Computed values

Cd2Ca5SrO8 (No. 65), carriers: electrons / DFT-HSE06 / HSE06 minimum same-k energy spacing from the lowest conduction band to the next near the conduction band minimum (up to 5 eV) 1.91 eV